## the transition state of the gas-phase protolysis SiF3I + HI → SiF2I2 + HF, singlet path
ωB97X-D3(BJ) results
H-F distance (forming bond): 1.05 Å
H-F Mayer bond order (forming bond): 0.61

## reactant-side complex (gas-phase silylation, InF3 + SiH2Cl2 → In(SiHCl2)F2 + HF), 2S+1 = 1
ωB97X-D3(BJ) results
H-F distance (bond that the reaction forms): 2.46 Å
H-F Mayer bond order (bond that the reaction forms): 0.00

## the transition state of the gas-phase protolysis Mo(OH)3F3 + H2O → Mo(OH)4F2 + HF, singlet path
ωB97X-D3(BJ) results
H-F distance (forming bond): 1.00 Å
H-F Mayer bond order (forming bond): 0.74

## gas-phase TS for protolytic formation of PtF5I from PtF6 and HI with release of HF, step 2 of 2 along the triplet reaction coordinate
ωB97X-D3(BJ) results
H-F distance (bond that the reaction forms): 0.96 Å
H-F Mayer bond order (bond that the reaction forms): 0.87

## gas-phase TS for protolytic formation of Nb(NH2)2F3 from Nb(NH2)F4 and NH3 with release of HF, along the singlet reaction coordinate
ωB97X-D3(BJ) results
H-F distance (forming bond): 0.96 Å
H-F Mayer bond order (forming bond): 0.87

## the transition state of the gas-phase protolysis Pt(NH2)2F4 + NH3 → Pt(NH2)3F3 + HF, singlet path
ωB97X-D3(BJ) results
H-F distance (forming bond): 1.29 Å
H-F Mayer bond order (forming bond): 0.33

## gas-phase TS for protolytic formation of Ti(PH2)F3 from TiF4 and PH3 with release of HF, along the singlet reaction coordinate
ωB97X-D3(BJ) results
H-F distance (forming bond): 1.15 Å
H-F Mayer bond order (forming bond): 0.44